Computed values

Task: estimate the r2SCAN result for La₄Ir₃Sn (space group Pmm2) (at 3 GPa).
Answer: average DOS within approximately ±0.2 eV of the Fermi level 0.552 states/eV per atom

Task: estimate the PBEsol+DMFT result for TiAl2 (space group Cmmm).
Answer: largest screened d-shell local moment in the paramagnetic phase 0.109 μ_B, largest instantaneous d-shell magnetic moment 1.650 μ_B and mass enhancement m*/m 1.152

Q: What does optB88-vdW give for Ag2CdBr2I2 (space group P1)?
A: The average electron effective mass is 0.24 mₑ.

Q: What does rVV10 give for TaNbI₆Br₂ (space group C2) (+0.75% uniaxial strain along [010])?
A: The V/N is 34.7 Å³ per atom.

Q: What does MACE-MPA-0 (machine-learned potential) give for Ag₂InSeS₂ (space group Cc) (+3% biaxial strain in the (001) plane)?
A: The strain energy per atom is 9.383 meV per atom and the avg. in-plane stress (+ = tension) is 1.943 GPa.

Q: What does HSE06 give for MoAlF₆ (space group Fm3̄m)?
A: The calculated VBM–CBM gap is 4.48 eV.

Q: What does HSE06 give for PbCdSe₂ (space group P3m1) (at 6 GPa)?
A: The (V − V0)/V0 is -11.96 %.

Task: estimate the PBEsol result for Ni₃Si (space group Fm3̄m) (on the lattice of Fe3Si).
Answer: net magnetization 0.00 μB per atom

Q: What does PBEsol give for Mn3Si (space group Pm-3n)?
A: The calculated VBM–CBM gap is 0.00 eV.
Experimentally, Mn3Si (Fm-3m) has a band gap of 0 eV (metallic, no gap).

Task: estimate the HSE06 result for BaCr₂O₅ (space group Pmmn).
Answer: calculated VBM–CBM gap 2.79 eV

Q: What does LDA give for Fe₄B₃ (space group C2/c)?
A: The net magnetization is 0.95 μB per atom.

Q: What does r2SCAN give for Nb2Cu3Ti (space group P63/mmc)?
A: The average DOS within approximately ±0.4 eV of the Fermi level is 0.790 states/eV per atom.

Q: What does PBEsol give for SrSb4 (space group P21/c)?
A: The V/N is 38.3 Å³ per atom.

Task: estimate the PBEsol result for Cu3FeSe2S2 (space group Cmm2).
Answer: net magnetization 0.38 μB per atom

Q: What does PBEsol give for Hf₂CoIn (space group P4/mmm)?
A: The V/N is 18.1 Å³ per atom.

Q: What does PBEsol give for Fe₅Co₄Ni (space group P4/m)?
A: The average DOS within approximately ±0.2 eV of the Fermi level is 0.981 states/eV per atom, the electron spin polarization in an energy window around EF is -69.67 % and the maximum site-projected spin moment is 2.688 μ_B.